Computed values

polar orthorhombic (Pca21) HfO2 with Y on 12.5% of the cation sites and compensating vacancies on 3.12% of the O sites, with the dopants clustered on neighbouring sites, stress-free, Hf28Y4O62 cell, single domain, axis 1 the long one and 3 along the polarization as counted from fluorite by r²SCAN (remark: not checked against measurements; functionals disagree widely) -> stress-form piezoelectric constant (e33) 0.52 C m⁻²
platinum (Fm3̄m, cubic), Fᵢ diffusion by r²SCAN+rVV10 + harmonic transition-state theory on rescaled r²SCAN geometries and vibrations (remark: not checked against measurements; run without spin, though r2SCAN would give the crystal moments; most of the impurity would be trapped at vacancies, so a measured diffusivity would be lower) -> log₁₀[D(100 °C)/(m² s⁻¹)] -15.9, log₁₀[D(400 °C)/(m² s⁻¹)] -11.6, log₁₀[D(800 °C)/(m² s⁻¹)] -9.6, diffusion activation energy Q (from the slope of the Arrhenius plot at 400 °C) 0.71 eV, log10 D_0 (D_0 in m²/s, T = 400 °C) -6.3
indium gallium zinc oxide (R3m, rhombohedral), H replacing O, ordered model, (1 Ga + 3 Zn)-coordinated O site, charge +1, no free-carrier scattering, 1e20 defects/cm³, averaged over directions by PBEsol (partly with r²SCAN force constants) + T-matrix and Boltzmann transport (remark: the same calculation in r2SCAN missed its lab check on dopants that give free carriers; the defect's scattering is probably a little low; the real, disordered material conducts heat much less well) -> lattice thermal conductivity at 300 K with defect scattering from force-constant changes only 19.3 W m⁻¹ K⁻¹
surface-hydroxylated (0001) α-Al₂O₃ (areal density of bridging OH = 15.3 nm⁻²), O atom (bonded to O of the surface; accepting 2 H bonds from O) of adsorbed atomic O, coverage 0.73 per nm² by r²SCAN ΔSCF on r²SCAN+rVV10 geometries -> initial-state O 1s chemical shift referenced to the substrate signal 0.85 eV
M-phase (P21/c) ZrO₂ (010) film with 6 layers of metal ions and vacuum on both sides, with 1 × (3 O replaced by 2 N) on each face per 27 Å² cell by r²SCAN+rVV10 (remark: not checked against measurements) -> surface energy σ (mean of both faces, relative to the crystal and free NH3 and H2O at 0 K) 5.29 J m⁻², energy above the monoclinic bulk (space group P21/c), with NH₃ and H₂O referenced to the free molecules at 0 K 1473.5 meV per cation, ΔE_rxn for the bare film reacting with NH₃ to release H₂O, per 3 O exchanged for 2 N (negative = exothermic) 6.162 eV, abs(E_vac(top face) − E_vac(bottom face)) 0.00 eV, ionisation potential shift relative to the clean slab (measured from the bulk valence band maximum, averaged over the two faces) 0.00 eV
breakdown of Mo(C₂H₄)Cl₄ already adsorbed on molybdenum (110) into MoCl₄* and C₂H₄* by rev-vdW-DF2 (remark: this method missed its lab check; no saddle was found on the path) -> forward barrier on the proposed reaction coordinate, measured from the adsorbed reactant 0.72 eV
Mo(NH2)Br3 adsorbed on Mo/N-terminated β-Mo2N(001) by rev-vdW-DF2 -> net QTAIM charge on the adsorbate -1.03 e, adsorption-induced work function change at a coverage of one adsorbate per 1.08 nm² 0.01 eV, ω_max of the adsorbate (harmonic) 3394 cm-1
AlTiN₂ (I4₁/amd, tetragonal), O at a vacancy trap on the Ti sublattice, O next to 1 N and 1 Al, one Al atom moved from its own site to a site of Ti, host N displaced off the lattice sites, including the vacancy's formation, O taken from O2 gas, removed Ti referred to the pure element by RPBE on rescaled r²SCAN geometries (remark: not checked against measurements; a site further from the vacancy may bind it more) -> dissolution energy neglecting zero-point vibrations 3.00 eV, ΔE_sol (with r2SCAN ZPE correction) 3.05 eV
copper (Fm3̄m, cubic), Ag_Cu + O_i defect complex, 108-site supercell, 4.03 Å apart, sharing 1 host neighbour, O beside 6 Cu by r²SCAN (remark: not checked against measurements) -> binding energy E_b (positive values indicate an attractive interaction) 0.006 eV
reaction RuCp(CO)2* → RuCp(CO)* + CO* on Ru(10-11) by harmonic transition-state theory on r²SCAN+rVV10//rev-vdW-DF2 (remark: the same calculation in rev-vdW-DF2 missed its lab check on barriers) -> base-10 logarithm of the forward reaction rate constant in s⁻¹ at 200 °C 11.7, base-10 logarithm of the forward reaction rate constant in s⁻¹ at 300 °C 12.0, base-10 logarithm of the forward reaction rate constant in s⁻¹ at 400 °C 12.2, log₁₀(k_−1/s⁻¹), reverse step, per site with θ = 1 for each reacting adsorbate, T = 300 °C 7.8
gaseous InHMeCl, name: chlorohydrido(methyl)indium by r²SCAN-D4//ωB97X-D3(BJ) (remark: not checked against measurements) -> vertical IE 9.74 eV, adiabatic ionization energy (AIE) 9.08 eV, VEA 0.29 eV, EA_ad 1.03 eV, vertical detachment energy of the anion 1.88 eV
HfZrO4 (Pc), interstitial O next to interstitial O, polar orthorhombic phase, Hf and Zr in alternate (001) planes, charge +2, on the O site with 2 Hf at 2.04 to 2.13 Å and 1 Zr at 2.17 Å and the O site with 2 Zr at 2.04 to 2.16 Å and 1 Hf at 2.13 Å, atom: O with 1 O at 1.47 Å, 1 Hf at 2.04 Å and 1 Zr at 2.19 Å, part of the defect by r²SCAN ΔSCF (remark: such values missed their lab check) -> O 1s core-level shift with respect to the site-averaged pristine bulk value 2.70 eV, initial-state component of the O 1s XPS chemical shift, referenced to the mean of all oxygen sites in the defect-free crystal 2.60 eV, core-hole screening component of the O 1s XPS chemical shift with respect to the mean over oxygen sites in the defect-free crystal 0.10 eV
initially clean NiSi(010) (Pnma setting, b the shortest axis) after adsorption of 7.1 Br/nm², 1.13 nm² cell by r²SCAN+rVV10 (remark: a rebuilt layer, which a real surface needn't reach; from a provisional projection; the starting surface has a lower form) -> mean ICOHP of the intact Ni–Si back bonds before modification, for surface Ni bonded to 1 Br of the added atoms -2.15 eV, mean ICOHP of the intact Ni–Si back bonds after modification, for surface Ni bonded to 1 added Br -2.16 eV
six-coordinated surface site of ScF₃(100), reaction Sc(acac)2* + F* → Sc vacancy + ScF(acac)2(g) at a top Sc atom (originally bonded to 6 F), 1.62 nm² cell by ωB97M-V//r²SCAN+rVV10 (remark: not checked against measurements; a state may be metastable; crowded by its periodic images; includes a rearrangement of the surface; the vacancy's form may be peculiar to r2SCAN+rVV10) -> etch product desorption energy 4.27 eV
interstitial O in amorphous In-Zn oxide (In:Zn = 1:2), at a site where it rests at charge 0 as a peroxide ion, with O bonded to In at 2.23 Å, In at 2.32 Å, and O bonded to In at 2.19 Å, In at 2.29 Å, In at 2.41 Å, Fermi level at the conduction band minimum, against ½O2 by r²SCAN (remark: a learned potential made the glass; not checked against measurements, and a related check on crystals missed; a single hole may be bound too weakly; one site in one model) -> energy required to form the defect in charge state -1 0.21 eV
gas-phase dissociative ionization e⁻ + HfCl3(OPh) → HfCl2(OPh)⁺ + Cl + 2 e⁻ by PBE0-D3(BJ)//ωB97X-D3(BJ) (remark: not checked against measurements) -> thermodynamic threshold energy at 0 K 12.33 eV
an adlayer of CH3CH(CH2)CH3 on Al/Ir-terminated IrAl(110), 1.02 nm² cell by rev-vdW-DF2 (remark: not checked against measurements; at best metastable in rev-vdW-DF2; a forced packing, past saturation) -> integral formation energy per adsorbate at 7.8 nm⁻², CH₄(g)/H₂(g) references 4.78 eV
vacant O site near the boundary between non-crystalline HfO₂ and non-crystalline Al₂O₃, 1.7 Å into the amorphous HfO2 from interface 2, at a site bonded to 1 Al + 2 Hf by HSE (remark: one site in one model) -> integrated spin density in charge state 0 0.00 μ_B, min. Al-Hf distance across vacancy (charge state 0) 3.03 angstrom
the gas-phase dissociative electron attachment e⁻ + InMe3(C2H4) → InMe2(C2H4)⁻ + CH3 by B2GP-PLYP-D3(BJ)//ωB97X-D3(BJ) (remark: not checked against measurements) -> thermodynamic threshold energy at 0 K 1.82 eV
gas-phase reaction between AlH(CH₃)₂ and atomic H yielding AlH(CH₂)(CH₃) and H₂ by abstraction by transition-state theory with Eckart tunneling on PW6B95-D3(BJ)//ωB97X-D3(BJ) -> base-10 logarithm of the limiting high-pressure rate constant k_∞ in cm³ molecule⁻¹ s⁻¹ at 100 °C -13.3, base-10 logarithm of the limiting high-pressure rate constant k_∞ in cm³ molecule⁻¹ s⁻¹ at 200 °C -12.8, base-10 logarithm of the limiting high-pressure rate constant k_∞ in cm³ molecule⁻¹ s⁻¹ at 300 °C -12.4, base-10 logarithm of the limiting high-pressure rate constant k_∞ in cm³ molecule⁻¹ s⁻¹ at 400 °C -12.0
calcium disilicide (R3̄m, rhombohedral), random distribution of Ca on the Si sublattice, 6.1 per 100 lattice sites, or 9% of the Si sites by r²SCAN on PBEsol geometries (remark: the lattice partly rebuilt itself on relaxing; a cell changed shape, which a film might not allow) -> g(E_F), electronic density of states per atom at the Fermi level 0.23 states/(eV atom)
gaseous RhCp(CO)(NCMe), name: (acetonitrile)(carbonyl)(cyclopentadienyl)rhodium by B2GP-PLYP-D3(BJ)//ωB97X-D3(BJ) (remark: not checked against measurements) -> vertical IE 6.41 eV, adiabatic ionization energy (AIE) 6.23 eV, adiabatic electron affinity (rearranged anion) 0.56 eV, VDE (rearranged anion) 1.89 eV
H-covered Si(110), reaction Si3H8(g) + H* → Si2H5* + SiH4(g) (exchange with a surface group; the molecule's Si atom gives one of its own H atoms to the leaving group, and takes the surface's) at a surface Si atom, 1.25 nm² cell by rev-vdW-DF2//r²SCAN+rVV10 (remark: not checked against measurements) -> ΔE‡ (from the adsorbed state) 1.65 eV, transition-state energy relative to the separated reactants 1.30 eV, energy barrier of the reverse surface reaction, from adsorbed products 1.72 eV, E_a,overall incl. desorption (largest energy increase from any state to a later one) 1.65 eV
gas-phase reaction RhCl(CO)₂ + HCOOH → Rh(HCOO)(CO)₂ + HCl by PW6B95-D3(BJ)//ωB97X-D3(BJ) (remark: the same calculation in ωB97M-V missed its lab check on activation energies) -> ΔH‡ (298 K, singlet path, vs. separated reactants) -29.3 kJ mol⁻¹
V_O–N complex near the a-Al₂O₃/bixbyite In₂O₃(001) interface, 5.2 Å into the amorphous Al2O3 from interface 1 by r²SCAN (remark: one site in one model; a nearby site is lower; a lower state of another sort isn't counted; a lower structure may be missing; includes a wider rearrangement of the stack; not checked against measurements) -> E_bind of N (isolated-atom reference, positive = stable against loss of the atom), same charge +2 with and without the atom 5.40 eV, BE w.r.t. free N atom (positive = bound, midgap E_F in bixbyite In₂O₃) 6.00 eV
polar o-HfO₂ co-doped on the cation sublattice with Al (3.12%) and Nb (3.12%), stress-free, one quasi-random Hf30AlNbO64 cell, uniform polarization reversal through the tetragonal structure by DFT-LDA (remark: not checked against measurements; the tetragonal structure is distorted) -> switching barrier E_b 65.6 meV per formula unit, E_reversed − E_initial (dopants fixed in place) -0.5 meV per formula unit, spontaneous polarisation along c, taken as half the switched charge 55.2 μC cm⁻²
single Zn atom on freestanding monolayer h-BN with one N vacancy, where it lands from above by r²SCAN+rVV10 -> QTAIM charge of Zn 0.06 e, Hirshfeld moment on Zn 0.53 μ_B, N↑ − N↓ 1 μ_B, closest Zn–B distance 2.22 angstrom
non-crystalline In–Ga–Zn oxide with [In]:[Ga]:[Zn] = 5:1:6, H atom (of a hydroxyl; nearest O at 1.006 and 1.63 Å; its O has In at 2.13 Å (which has 5 O), In at 2.21 Å (5 O), In at 2.47 Å (6 O)) at an O vacancy holding two H (charge +2; as one H on metal and a hydroxyl; the missing O was bonded to 3 In; nearest metals In at 2.0 Å, In at 2.3 Å, In at 2.6 Å, In at 2.9 Å and In at 3.3 Å) by LAK on r²SCAN geometries (remark: such values missed their lab check, which had only other elements; a learned potential made the glass) -> ²H quadrupole coupling constant C_Q 0.177 MHz, electric field gradient asymmetry parameter 0.06
amorphous oxide of In and Ga in the atomic ratio 3:1, O atom (bonded to 4 In at 2.10 to 2.30 Å), defect-free, quenched sample 4 by HSE06 on r²SCAN geometries (remark: such values missed their lab check; a learned potential made the glass) -> ¹⁷O quadrupolar coupling constant C_Q -2.03 MHz
oxygen vacancy near the interface of silicon (001) with SiO₂, 0.6 Å into the amorphous SiO2 from interface 2, at a site bonded to 2 Si by HISS (remark: one site in one model; shallow levels aren't counted) -> charge state of lowest formation energy over the whole Si band gap 0.00 e
(101) surface of α-cristobalite SiO₂ with a single-silanol density of 4.9 nm⁻², C atom (in C8H8O2Ru; bonded to O and Ru; one of 2 alike) of the adsorbed product of the step Ru(chd)(CO)3 → Ru(chd)(CO)2* + CO (chd = 1,3-cyclohexadiene), coverage 0.61 per nm² by HSE06 ΔSCF on r²SCAN+rVV10 geometries (remark: its lab check passed, but had no case like this; the product may have lower forms) -> C 1s BE (vs. E_vac of the adsorbate-free surface, one-point calibration to experiment) 292.50 eV
amorphous Si3N4 with 4.3 NH2 and 4.3 NH per nm², reaction [C6H4N3]* + Mo(CO)6 → [C6H4N3]Mo(CO)5* + CO at a full inhibitor layer of benzotriazole (bound by benzotriazole + NH2* → C6H4N3* + NH3; 3.4 per nm²), 1.16 nm² cell, gas at 10 Pa by transition-state theory on r²SCAN+rVV10 (remark: not checked against measurements; its edge-sharing tetrahedra may be unusually reactive; one patch of a glass that a learned potential made; other bonds change too; the slab has a lower form; with estimated vibrations) -> activation energy for reaction out of the adsorbed state from the Arrhenius equation at 250 °C 1.70 eV, log10 of the forward prefactor in s⁻¹ at 250 °C, with the adsorbed state as the initial state 12.2, log10 of the first-order rate constant for reaction of the adsorbed species, in s⁻¹, at 250 °C -4.2, base-10 logarithm of the reverse rate coefficient in s⁻¹ at 250 °C 7.9, log10 of the reaction probability per impingement at T = 250 °C -15.5